Relaxed structures from a DFT study of a Si vacancy near the interface of HfO2/SiO2 on Si0.75Ge0.25(001) strained to Si

They can include metastable forms and reference structures, such as a clean host or a free molecule. Learned potentials proposed many of the starting structures, and made any amorphous part.

A periodic cell (Ge22H4Hf33O130Si99, charge +2), relaxed in r2SCAN:
288
Lattice="10.8885 0 0 0 10.8885 0 1.0626 -0.3853 38.1647" pbc="T T T"
O 2.866 2.705 0.097
O 8.277 8.209 0.133
Si 4.013 3.871 0.205
Si 1.571 1.747 0.306
Si 7.489 1.864 0.44
Si 9.164 3.586 0.429
Si 7.171 6.982 0.359
Si 3.434 8.877 0.401
Si 1.78 7.1 0.638
O 0.336 7.332 1.514
Ge 5.43 8.101 1.524
Ge 2.765 10.871 1.477
Si 5.682 2.817 1.579
Si 8.405 0.14 1.725
Si 3.012 5.436 1.678
Ge 8.394 5.441 1.663
Ge 0.066 2.762 1.755
Si 10.123 6.756 2.687
Si 4.342 1.307 2.876
Ge 6.95 9.514 2.884
Ge 1.605 4.103 3.05
Si 7.002 4.111 3.088
Si 4.358 6.707 3.11
Si 9.83 1.292 3.185
Si 1.764 9.758 3.3
Ge 8.579 8.133 4.122
Si 5.648 -0.002 4.339
Ge 3.009 2.647 4.357
Si 8.376 2.709 4.409
Si 0.267 5.492 4.391
Si 2.981 8.118 4.412
Si 5.726 5.44 4.503
Si 0.27 0.01 4.599
Si 6.999 1.348 5.721
Si 9.765 4.109 5.747
Si 7.164 6.84 5.713
Si 9.733 9.482 5.746
Si 4.316 4.072 5.762
Si 1.587 6.82 5.773
Si 4.331 9.543 5.769
Si 1.653 1.41 5.882
Ge 8.373 -0.012 7.116
Ge 5.647 2.687 7.139
Ge 2.958 5.453 7.149
Si 8.442 5.473 7.141
Si 5.755 8.174 7.113
Si 3.002 0.014 7.187
Si 0.247 2.779 7.171
Ge 11.081 8.133 7.159
Si 9.773 1.36 8.495
Ge 7.039 4.106 8.515
Si 4.392 6.803 8.499
Ge 1.596 9.539 8.537
Si 4.329 1.354 8.592
Si 1.591 4.116 8.568
Si 9.75 6.781 8.592
Si 7.041 9.525 8.552
Si 5.724 0.01 9.935
Si 11.068 -0.006 9.899
Ge 8.395 2.681 9.934
Si 2.982 2.779 9.905
Si 5.677 5.451 9.934
Ge 3.013 8.146 9.928
Si 8.392 8.167 9.939
Si 11.132 5.448 9.955
Si 1.582 1.382 11.128
Si 9.732 4.1 11.273
Si 1.605 6.799 11.32
Si 7.017 6.816 11.285
Si 4.402 9.54 11.277
Si 9.725 9.534 11.341
Si 7.032 1.332 11.389
Si 4.345 4.104 11.352
Ge 2.983 0.089 12.511
Ge 11.083 2.644 12.552
Si 3.008 5.519 12.703
Ge 8.363 5.455 12.701
Si 11.13 8.168 12.673
Si 8.362 -0.04 12.794
Si 5.692 2.719 12.76
Ge 5.707 8.172 12.752
Ge 1.588 4.063 13.88
Si 1.671 9.58 13.872
Si 4.313 1.317 14.074
Si 9.789 1.302 14.061
Si 9.776 6.835 14.072
Si 7.006 4.087 14.165
Si 4.257 6.899 14.188
Ge 7.058 9.508 14.345
Si 2.659 2.493 15.24
Si 10.949 5.2 15.245
Si 0.563 0.156 15.304
Si 8.733 2.948 15.335
Si 3.275 8.757 15.367
Si 5.08 10.408 15.407
Si 5.855 5.742 15.461
Si 8.282 7.817 15.634
O 1.587 1.358 15.72
O 9.844 4.084 15.779
O 7.092 6.731 15.859
H 0.832 5.809 16.346
O 3.068 3.299 16.576
O 8.195 2.171 16.659
O 11.202 10.218 16.694
H 5.335 -0.045 16.808
O 2.485 8.635 16.822
O 5.123 5.413 16.872
O 8.919 8.062 17.12
Si 1.284 9.345 17.692
O 6.485 3.545 17.999
Si 2.596 3.369 18.132
O 10.041 5.892 18.143
Si 7.863 2.704 18.162
O 1.073 3.968 18.23
Si 5.325 4.638 18.278
Si 9.797 7.478 18.375
O 11.231 8.228 18.376
O 9.231 3.457 18.639
O 2.682 1.885 18.731
O 3.837 4.205 18.785
Si 10.506 4.478 18.817
O 1.967 10.258 18.83
O 7.436 1.497 19.116
O 5.963 5.552 19.447
Si 2.063 0.749 19.689
O 9.009 7.721 19.791
O 0.558 1.267 20.038
O 6.657 10.066 20.132
Si 7.522 0.54 20.41
O 10.72 4.731 20.383
O 9.12 0.257 20.587
O 2.924 0.562 21.032
Si 6.378 5.175 20.974
Si 10.383 1.028 21.21
O 7.822 4.519 21.242
Si 9.187 7.983 21.392
Hf 5.985 8.797 21.468
O 5.271 4.146 21.597
O 6.367 6.651 21.668
O 10.356 8.952 21.74
O 7.065 1.21 21.798
O 3.243 5.745 21.834
Hf 9.705 4.459 21.997
O 10.022 2.413 22.052
O 4.138 8.22 22.06
O 9.31 6.574 22.245
O 7.842 8.564 22.207
O 2.834 3.132 22.325
O 1.538 7.688 22.311
Si 3.877 4.351 22.36
O 11.041 0.279 22.49
Si 3 7.172 22.538
O 5.385 10.269 22.73
Hf 3.127 1.03 22.949
O 11.277 4.812 23.31
Hf 0.682 9.227 23.281
O 2.571 9.949 23.448
Hf 7.559 6.628 23.495
Hf 6.563 0.848 23.687
O 4.885 1.952 23.733
O 1.576 1.813 23.904
O 3.827 4.579 24.022
O 6.448 5.002 23.995
Hf 10.42 1.54 24.111
O 8.842 4.858 24.108
O 8.392 1.981 24.163
O 3.327 7.189 24.215
O 5.862 7.605 24.209
Hf 1.826 3.826 24.342
Hf 4.426 9.182 24.279
O 11.445 7.824 24.819
Hf 10.411 6.032 24.89
O 8.706 7.447 24.947
O 10.617 10.602 24.886
O 6.196 10.147 25.047
O 3.691 0.343 25.212
Hf 7.487 3.602 25.176
Hf 5.014 5.917 25.16
O 10.979 3.07 25.423
O 1.356 5.477 25.635
O 6.558 1.671 25.701
Hf 4.517 2.206 25.865
O 2.692 3.015 26.079
O 5.567 4.008 26.112
Hf 2.14 7.311 26.171
O 3.693 8.772 26.183
O 6.668 6.278 26.498
O 3.739 6.015 26.697
O 8.581 9.766 26.675
O 9.76 5.989 26.765
Hf 6.803 -0.244 26.905
Hf 8.27 7.586 26.937
Hf 10.498 10.425 26.932
O 1.428 0.78 27.021
O 1.255 9.121 27.019
Hf 2.998 10.481 27.044
O 7.967 3.758 27.074
O 9.895 1.452 27.189
Hf 0.918 2.721 27.321
O 4.651 0.913 27.513
O 6.468 8.823 27.716
Hf 6.472 4.919 28.057
O 1.913 6.903 28.236
O 9.948 7.939 28.175
O 7.227 1.13 28.351
O 10.357 3.906 28.365
Hf 8.839 2.489 28.522
O 2.202 3.807 28.514
O 4.862 3.69 28.65
Hf 3.346 5.481 28.693
O 7.999 6.162 28.714
Hf 9.927 5.848 28.887
O 5.193 6.399 29.029
O 2.752 9.709 29.006
O 10.593 10.335 29.025
Hf 0.812 8.516 29.107
Hf 5.553 1.881 29.351
O 0.895 1.879 29.531
Hf 5.729 8.341 29.538
O 7.262 3.459 29.565
O 5.361 10.485 29.819
O 3.692 1.514 30.081
O 11.04 6.935 30.268
O 9.236 1.871 30.431
Hf 2.325 2.982 30.388
O 7.347 8.213 30.516
O 2.856 5.13 30.603
Hf 10.865 0.491 30.726
Hf 3.555 10.36 30.663
O 9.516 4.648 30.915
O 0.92 9.356 31.023
O 4.371 8.47 31.064
O 5.822 2.482 31.404
Hf 7.897 3.228 31.534
O 1.914 0.858 31.772
O 1.04 3.669 31.876
Si 10.555 4.489 32.128
Si 7.68 8.39 32.082
O 7.014 4.911 32.208
Hf 11.133 7.836 32.216
O 3.48 3.388 32.283
O 9.137 7.815 32.346
O 9.85 0.087 32.426
O 2.359 7.205 32.463
O 7.431 9.932 32.486
Si 4.812 2.586 32.676
Hf 2.492 5.182 32.703
O 7.777 1.704 32.811
O 11.206 5.8 32.809
O 6.467 7.57 32.903
O 3.18 9.836 32.859
Si 8.38 0.237 33.062
Si 2.72 0.469 33.145
O 4.231 1.117 33.084
Hf 4.027 7.967 33.104
O 9.723 3.575 33.23
O 4.673 5.939 33.15
Si 6.327 5.921 33.224
O 5.437 3.298 34.015
O 11.136 8.765 33.997
O 1.899 0.761 34.476
O 7.153 5.793 34.637
O 8.248 0.052 34.701
O 2.398 5.327 34.714
Si 9.964 3.426 34.867
O 3.401 7.732 35.026
O 11.498 2.889 35.212
O 9.19 7.468 35.343
O 9.636 4.909 35.428
Si 10.657 8.189 35.388
O 3.465 2.542 35.507
O 8.791 2.499 35.466
Si 5.096 2.791 35.527
Si 1.935 1.954 35.567
Si 8.462 6.033 35.556
Si 7.799 1.227 35.699
O 6.193 1.578 35.731
Si 2.397 6.624 35.681
O 11.765 7.17 35.944
O 10.54 9.388 36.579
O 5.392 3.811 36.782
O 1.825 1.261 37.043
O 7.869 5.985 37.076
H 4.775 8.692 37.12
O 8.159 0.706 37.206
H 10.804 3.589 37.298
O 2.745 6.231 37.251
Si 9.989 9.251 38.06

A periodic cell (Ge22H4Hf33O130Si99, charge +2), relaxed in r2SCAN:
288
Lattice="10.8885 0 0 0 10.8885 0 1.0626 -0.3853 38.1647" pbc="T T T"
Si 2.473 6.855 0.068
O 2.836 2.713 0.172
Si 4.026 3.825 0.23
Si 7.328 7.221 0.314
Si 4.026 9.522 0.327
Si 1.529 1.745 0.367
Si 7.485 1.964 0.515
Si 9.146 3.766 0.488
O 9.209 10.154 0.858
Ge 5.656 8.367 1.616
Ge 2.598 10.868 1.647
Si 5.663 2.876 1.669
Ge 8.564 5.738 1.745
Ge 10.916 2.851 1.777
Si 3.11 5.493 1.754
Si 8.391 0.312 1.913
Si 4.197 1.413 2.962
Ge 1.477 4.287 3.061
Si 7.008 4.325 3.079
Si 4.38 6.946 3.099
Si 10.092 7.253 3.086
Si 1.247 9.342 3.096
Ge 6.966 9.758 3.121
Si 9.794 1.47 3.318
Ge 2.911 2.831 4.394
Si 2.898 8.276 4.413
Ge 8.425 8.325 4.442
Si 5.527 0.172 4.465
Si 8.339 2.911 4.472
Si 5.681 5.596 4.509
Si 0.213 5.686 4.499
Si 0.237 0.026 4.556
Si 6.958 1.516 5.775
Si 4.278 4.214 5.783
Si 9.732 4.255 5.832
Si 1.618 6.931 5.847
Si 4.243 9.648 5.835
Si 1.586 1.455 5.852
Si 7.049 6.941 5.858
Si 9.716 9.668 5.899
Si 2.946 0.141 7.235
Ge 8.319 0.159 7.204
Ge 5.603 2.841 7.184
Si 11.086 2.844 7.184
Ge 2.943 5.558 7.224
Si 8.405 5.599 7.23
Si 5.65 8.303 7.199
Ge 11.081 8.251 7.219
Si 4.294 1.474 8.623
Si 9.728 1.498 8.576
Si 1.552 4.186 8.58
Ge 6.996 4.228 8.586
Si 4.336 6.914 8.591
Si 9.73 6.909 8.647
Si 6.992 9.647 8.601
Ge 1.559 9.666 8.606
Si 2.944 2.88 9.942
Si 5.678 0.126 9.976
Si 11.016 0.104 9.955
Ge 8.349 2.81 10.001
Si 11.097 5.536 9.979
Si 5.635 5.567 10
Ge 2.963 8.267 9.998
Si 8.355 8.292 9.976
Si 1.553 1.481 11.168
Si 9.709 4.207 11.324
Si 6.996 6.925 11.328
Si 4.376 9.645 11.328
Si 7 1.428 11.434
Si 4.308 4.195 11.395
Si 1.565 6.884 11.357
Si 9.686 9.637 11.394
Ge 2.95 0.183 12.543
Ge 11.054 2.74 12.583
Si 2.971 5.608 12.739
Ge 8.338 5.563 12.734
Si 11.088 8.258 12.707
Si 8.324 0.057 12.841
Si 5.655 2.807 12.798
Ge 5.685 8.274 12.792
Ge 1.561 4.146 13.921
Si 1.646 9.661 13.896
Si 4.286 1.395 14.107
Si 9.772 1.388 14.092
Si 9.748 6.925 14.115
Si 6.989 4.173 14.184
Si 4.238 6.977 14.21
Ge 7.029 9.603 14.398
Si 0.538 0.228 15.331
Si 2.633 2.56 15.259
Si 8.712 3.031 15.348
Si 10.92 5.284 15.278
Si 3.25 8.822 15.377
Si 5.04 10.484 15.446
Si 5.835 5.814 15.477
Si 8.248 7.898 15.663
O 1.56 1.431 15.758
O 9.814 4.167 15.818
O 7.052 6.819 15.894
H 0.811 5.891 16.374
O 3.073 3.355 16.594
O 8.162 2.232 16.657
O 11.177 10.274 16.715
H 5.276 0.037 16.849
O 2.444 8.656 16.82
O 5.113 5.443 16.884
O 8.894 8.115 17.151
Si 1.26 9.381 17.692
O 6.447 3.551 18.046
Si 2.588 3.41 18.141
Si 7.841 2.731 18.169
O 1.055 3.987 18.222
O 10.03 5.925 18.153
Si 5.305 4.671 18.287
Si 9.779 7.51 18.383
O 11.206 8.274 18.397
O 9.209 3.487 18.648
O 2.696 1.925 18.741
O 3.814 4.259 18.809
Si 10.492 4.502 18.808
O 1.979 10.284 18.816
O 7.446 1.497 19.107
O 5.961 5.588 19.446
Si 2.082 0.77 19.673
O 8.984 7.72 19.802
O 0.577 1.281 20.029
O 6.681 10.048 20.108
Si 7.543 0.524 20.385
O 10.728 4.74 20.375
O 9.141 0.236 20.551
O 2.947 0.555 21.012
Si 6.393 5.168 20.955
Si 10.397 1.009 21.184
O 7.836 4.506 21.216
Si 9.189 7.965 21.396
Hf 6.009 8.775 21.437
O 5.291 4.124 21.565
O 6.39 6.633 21.672
O 10.365 8.926 21.733
O 7.093 1.177 21.784
O 3.256 5.718 21.794
O 10.029 2.386 22.037
Hf 9.715 4.432 21.977
O 4.168 8.19 22.045
O 9.322 6.553 22.243
O 7.85 8.551 22.217
O 2.856 3.103 22.301
Si 3.894 4.326 22.321
O 1.561 7.668 22.272
O 11.054 0.249 22.46
Si 3.019 7.143 22.503
O 5.396 10.243 22.703
Hf 3.158 0.994 22.925
O 11.298 4.778 23.284
Hf 0.704 9.197 23.256
O 2.593 9.919 23.423
Hf 7.577 6.592 23.486
Hf 6.586 0.807 23.667
O 4.911 1.917 23.726
O 1.595 1.771 23.869
O 3.846 4.557 23.981
O 6.477 4.952 23.964
Hf 10.438 1.496 24.078
O 8.412 1.94 24.147
O 8.864 4.815 24.091
O 3.343 7.155 24.181
O 5.882 7.559 24.21
Hf 4.447 9.141 24.249
Hf 1.855 3.784 24.299
O 11.468 7.777 24.785
Hf 10.435 5.984 24.863
O 8.735 7.403 24.937
O 10.638 10.557 24.859
O 6.228 10.094 25.013
Hf 5.045 5.864 25.122
O 3.724 0.289 25.195
Hf 7.515 3.556 25.159
O 10.997 3.027 25.385
O 1.379 5.427 25.606
O 6.587 1.613 25.689
Hf 4.549 2.147 25.859
O 2.719 2.959 26.027
O 5.594 3.954 26.079
Hf 2.164 7.264 26.122
O 3.721 8.719 26.156
O 6.709 6.197 26.474
O 3.76 5.958 26.639
O 9.778 5.913 26.741
O 8.608 9.707 26.655
Hf 8.292 7.524 26.917
Hf 10.522 10.367 26.904
Hf 6.825 10.582 26.874
O 1.457 0.718 26.989
O 1.278 9.061 26.988
Hf 3.029 10.42 27.022
O 7.994 3.679 27.066
O 9.923 1.394 27.161
Hf 0.93 2.653 27.26
O 4.694 0.828 27.494
O 6.499 8.75 27.683
Hf 6.507 4.839 28.036
O 9.972 7.864 28.148
O 1.948 6.835 28.189
O 7.267 1.047 28.334
O 10.388 3.827 28.346
O 2.231 3.707 28.449
Hf 8.872 2.412 28.518
O 4.9 3.585 28.601
Hf 3.372 5.394 28.6
O 8.019 6.092 28.705
Hf 9.948 5.769 28.851
O 5.21 6.316 28.984
O 2.78 9.635 28.978
O 10.614 10.26 29.001
Hf 0.842 8.442 29.061
Hf 5.597 1.789 29.335
O 0.913 1.776 29.513
Hf 5.762 8.261 29.502
O 7.288 3.368 29.56
O 5.39 10.397 29.8
O 3.724 1.412 30.044
O 11.083 6.843 30.217
Hf 2.359 2.876 30.314
O 9.258 1.769 30.427
O 2.899 5.025 30.5
O 7.363 8.159 30.511
Hf 3.574 10.277 30.642
Hf 10.886 0.398 30.721
O 9.532 4.544 30.897
O 4.398 8.383 31.02
O 0.957 9.273 30.983
O 5.867 2.367 31.403
Hf 7.931 3.114 31.535
O 1.943 0.755 31.767
O 1.071 3.585 31.793
Si 10.586 4.39 32.095
Si 7.717 8.312 32.075
O 3.528 3.287 32.195
O 7.085 4.801 32.24
Hf 11.173 7.738 32.151
O 9.187 7.751 32.297
O 9.888 -0.009 32.448
O 2.398 7.11 32.364
Hf 2.527 5.08 32.538
O 7.47 9.839 32.532
Si 4.837 2.49 32.663
O 11.241 5.711 32.749
O 7.825 1.609 32.837
O 6.523 7.466 32.897
O 3.216 9.74 32.854
Hf 4.062 7.862 33.027
Si 8.423 0.144 33.109
Si 2.743 0.374 33.148
O 4.25 1.031 33.085
O 4.714 5.84 33.055
O 9.788 3.484 33.227
Si 6.356 5.819 33.215
O 5.438 3.209 34.014
O 11.264 8.589 33.972
O 1.932 0.682 34.486
O 2.449 5.056 34.527
O 7.103 5.689 34.681
O 8.275 -0.037 34.758
Si 9.998 3.331 34.868
O 3.414 7.522 34.927
O 11.524 2.81 35.238
O 9.238 7.301 35.186
Si 10.746 7.915 35.297
O 3.5 2.435 35.54
O 8.832 2.399 35.451
Si 5.12 2.71 35.537
O 9.597 4.788 35.451
Si 8.449 5.933 35.545
Si 2.445 6.346 35.467
Si 1.96 1.871 35.59
Si 7.84 1.154 35.754
O 6.232 1.514 35.757
O 11.818 6.829 35.828
O 10.604 8.967 36.583
O 5.405 3.741 36.8
O 2.914 5.783 36.963
O 1.828 1.223 37.08
O 7.938 6.094 37.097
O 8.203 0.735 37.295
H 10.799 3.684 37.338
H 5.672 9.813 37.306
O 4.111 7.91 37.906
Si 9.838 8.693 37.941

A periodic cell (Ge22H4Hf33O130Si99, charge +2), relaxed in r2SCAN:
288
Lattice="10.8885 0 0 0 10.8885 0 1.0626 -0.3853 38.1647" pbc="T T T"
Si 9.85 9.097 0.006
O 2.872 2.658 0.151
Si 3.966 3.887 0.206
O 8.647 8.023 0.197
O 0.416 8.317 0.23
Si 1.563 1.705 0.325
Si 4.05 9.425 0.259
Si 7.386 7.015 0.388
Si 7.564 1.734 0.48
Si 9.155 3.593 0.504
Si 2.785 5.678 1.376
Si 8.743 10.817 1.539
Si 5.681 2.76 1.592
Ge 5.655 8.207 1.561
Ge 2.626 10.773 1.62
Ge 0.07 2.763 1.806
Ge 8.485 5.482 1.819
Si 4.224 1.319 2.89
Ge 1.555 4.281 2.933
Si 4.249 6.806 2.912
Ge 7.099 9.63 2.889
Si 6.972 4.111 3.1
Si 10.033 7.044 3.112
Si 1.252 9.252 3.102
Si 9.781 1.259 3.166
Si 5.628 0.031 4.316
Ge 2.922 2.756 4.317
Si 8.346 2.696 4.414
Si 5.592 5.488 4.391
Si 2.909 8.14 4.362
Ge 8.393 8.205 4.406
Si 0.231 5.512 4.49
Si 0.223 10.818 4.53
Si 6.963 1.358 5.727
Si 4.268 4.112 5.733
Si 4.289 9.538 5.711
Si 1.59 1.376 5.777
Si 9.725 4.085 5.764
Si 1.615 6.814 5.803
Si 6.986 6.814 5.762
Si 9.703 9.544 5.847
Si 2.976 0.039 7.136
Ge 5.608 2.722 7.127
Si 8.38 5.472 7.138
Si 5.643 8.187 7.148
Ge 8.315 0.023 7.188
Si 0.206 2.729 7.158
Ge 2.939 5.443 7.202
Ge 11.076 8.139 7.185
Si 9.727 1.384 8.528
Ge 6.994 4.12 8.523
Si 4.33 6.815 8.547
Ge 1.577 9.573 8.524
Si 4.288 1.368 8.564
Si 1.541 4.084 8.554
Si 9.704 6.79 8.576
Si 6.977 9.522 8.566
Si 5.67 0.025 9.943
Si 11.032 -0.001 9.918
Si 2.944 2.775 9.912
Si 11.083 5.442 9.945
Si 8.35 8.174 9.945
Ge 8.35 2.705 9.975
Si 5.639 5.463 9.967
Ge 2.958 8.174 9.964
Si 1.548 1.383 11.136
Si 9.696 4.12 11.289
Si 1.549 6.803 11.317
Si 6.987 6.824 11.298
Si 9.684 9.538 11.346
Si 4.363 9.554 11.292
Si 6.988 1.337 11.399
Si 4.303 4.104 11.361
Ge 2.941 0.094 12.546
Ge 11.053 2.65 12.574
Si 2.966 5.53 12.707
Ge 8.329 5.468 12.737
Si 11.084 8.172 12.688
Si 8.325 -0.034 12.806
Si 5.653 2.727 12.781
Ge 5.678 8.186 12.777
Ge 1.552 4.079 13.889
Si 1.628 9.577 13.888
Si 4.279 1.326 14.091
Si 9.756 1.305 14.069
Si 9.742 6.845 14.094
Si 6.973 4.09 14.182
Si 4.219 6.907 14.191
Ge 7.026 9.522 14.364
Si 0.531 0.161 15.33
Si 2.623 2.507 15.258
Si 10.92 5.209 15.27
Si 8.705 2.95 15.356
Si 3.238 8.761 15.384
Si 5.047 10.42 15.43
Si 5.821 5.752 15.482
O 1.547 1.373 15.727
Si 8.252 7.827 15.661
O 9.815 4.088 15.787
O 7.055 6.746 15.866
H 0.808 5.815 16.367
O 3.046 3.313 16.585
O 8.177 2.166 16.674
O 11.18 10.226 16.718
H 5.302 -0.042 16.833
O 2.456 8.634 16.835
O 5.091 5.426 16.888
O 8.893 8.064 17.139
Si 1.263 9.349 17.717
O 6.477 3.564 17.988
Si 2.583 3.372 18.148
O 10.025 5.893 18.145
Si 7.847 2.712 18.179
O 1.06 3.97 18.234
Si 5.314 4.647 18.295
Si 9.776 7.476 18.394
O 11.209 8.229 18.388
O 9.223 3.458 18.641
O 2.677 1.881 18.725
O 3.827 4.204 18.797
Si 10.495 4.481 18.831
O 1.959 10.259 18.843
O 7.405 1.512 19.13
O 5.96 5.562 19.452
Si 2.067 0.753 19.703
O 8.988 7.718 19.802
O 0.566 1.278 20.047
O 6.664 10.065 20.132
Si 7.524 0.541 20.415
O 10.721 4.741 20.388
O 9.127 0.272 20.559
O 2.938 0.565 21.035
Si 6.394 5.185 20.978
Si 10.382 1.034 21.212
O 7.837 4.52 21.224
Si 9.193 7.99 21.401
Hf 5.997 8.804 21.483
O 5.287 4.153 21.593
O 6.394 6.662 21.666
O 10.376 8.95 21.717
O 7.083 1.204 21.807
O 3.256 5.747 21.823
O 10.026 2.419 22.05
Hf 9.711 4.461 22.011
O 4.149 8.221 22.035
O 9.318 6.58 22.246
O 7.859 8.581 22.222
O 2.857 3.131 22.321
O 1.551 7.689 22.301
Si 3.892 4.356 22.357
O 11.027 0.276 22.49
Si 3.013 7.176 22.528
O 5.382 10.283 22.732
Hf 3.154 1.03 22.958
O 11.295 4.813 23.304
Hf 0.693 9.226 23.275
O 2.579 9.948 23.442
Hf 7.577 6.642 23.506
Hf 6.579 0.849 23.698
O 4.908 1.964 23.74
O 1.588 1.808 23.889
O 3.841 4.59 24.014
O 6.468 5.009 23.98
Hf 10.434 1.535 24.119
O 8.86 4.861 24.104
O 8.408 1.984 24.161
O 3.346 7.199 24.203
O 5.876 7.616 24.198
Hf 1.843 3.823 24.336
Hf 4.435 9.19 24.283
O 11.465 7.821 24.809
Hf 10.432 6.03 24.893
O 8.734 7.453 24.948
O 10.634 10.595 24.883
O 6.216 10.147 25.044
Hf 5.034 5.919 25.149
O 3.712 0.341 25.197
Hf 7.502 3.605 25.172
O 11 3.072 25.416
O 1.38 5.476 25.628
O 6.581 1.669 25.704
Hf 4.54 2.206 25.875
O 2.713 3.01 26.066
O 5.586 4.009 26.093
Hf 2.16 7.31 26.164
O 3.714 8.772 26.181
O 6.698 6.269 26.48
O 3.762 6.015 26.681
O 8.6 9.768 26.674
O 9.786 5.986 26.765
Hf 6.819 -0.246 26.907
Hf 8.295 7.586 26.94
Hf 10.517 10.423 26.935
O 1.447 0.777 27.002
O 1.274 9.117 27.01
Hf 3.014 10.479 27.041
O 7.99 3.755 27.066
O 9.916 1.453 27.177
Hf 0.939 2.718 27.318
O 4.678 0.895 27.503
O 6.493 8.81 27.697
Hf 6.502 4.915 28.051
O 1.949 6.907 28.227
O 9.968 7.937 28.174
O 7.257 1.128 28.346
O 10.382 3.904 28.359
Hf 8.867 2.487 28.523
O 2.231 3.804 28.495
O 4.896 3.672 28.624
Hf 3.373 5.478 28.678
O 8.019 6.165 28.708
Hf 9.949 5.843 28.894
O 5.223 6.388 29.013
O 2.765 9.721 28.996
O 10.614 10.332 29.019
Hf 0.834 8.511 29.104
Hf 5.591 1.879 29.353
O 0.925 1.869 29.507
Hf 5.768 8.332 29.524
O 7.294 3.463 29.563
O 5.397 10.479 29.804
O 3.725 1.508 30.062
O 11.08 6.92 30.253
O 9.271 1.872 30.424
Hf 2.355 2.971 30.37
O 7.381 8.214 30.507
O 2.902 5.11 30.582
Hf 3.586 10.362 30.648
Hf 10.896 0.487 30.725
O 9.553 4.649 30.909
O 4.388 8.459 31.015
O 0.939 9.35 31.014
O 5.854 2.481 31.398
Hf 7.934 3.224 31.541
O 1.943 0.854 31.756
O 1.071 3.656 31.851
Si 10.593 4.48 32.122
Si 7.727 8.381 32.073
Hf 11.178 7.826 32.219
O 3.509 3.369 32.253
O 7.082 4.9 32.256
O 9.18 7.79 32.318
O 9.887 0.099 32.424
O 2.401 7.182 32.42
O 7.483 9.922 32.479
Si 4.837 2.574 32.669
Hf 2.536 5.163 32.675
O 7.804 1.694 32.798
O 11.261 5.781 32.806
O 3.212 9.828 32.82
O 6.511 7.566 32.892
Hf 4.078 7.955 33.045
Si 8.417 0.234 33.068
Si 2.742 0.456 33.135
O 4.254 1.106 33.073
O 4.724 5.934 33.112
O 9.761 3.563 33.22
Si 6.373 5.921 33.247
O 5.439 3.292 34.012
O 11.16 8.776 33.972
O 1.912 0.746 34.462
O 8.275 0.055 34.7
O 2.56 5.232 34.695
O 7.156 5.821 34.688
Si 9.978 3.425 34.867
O 3.408 7.737 34.93
O 11.508 2.878 35.228
O 9.213 7.486 35.323
O 8.798 2.503 35.449
O 9.64 4.907 35.413
Si 10.715 8.148 35.362
O 3.475 2.496 35.514
Si 5.1 2.764 35.52
Si 1.939 1.927 35.571
Si 8.495 6.057 35.578
Si 2.447 6.583 35.585
Si 7.817 1.227 35.703
O 6.205 1.562 35.708
O 11.748 6.941 35.687
O 10.82 9.205 36.626
O 5.371 3.782 36.779
O 1.826 1.25 37.056
O 7.975 6.018 37.13
O 8.154 0.742 37.21
H 5.742 9.805 37.317
H 10.764 3.639 37.367
O 4.106 7.911 37.829
Si 2.781 6.961 37.914
